First-principles data

* Sr20La7O26 [#225]: r²SCAN maximum local moment m_max 0.13 Bohr magnetons, magnetization 0.00 T, modulus of the electron spin polarization P(E_F) 0.00 %, energy change from FM to the most stable non-FM ordering -21.2 meV per magnetic atom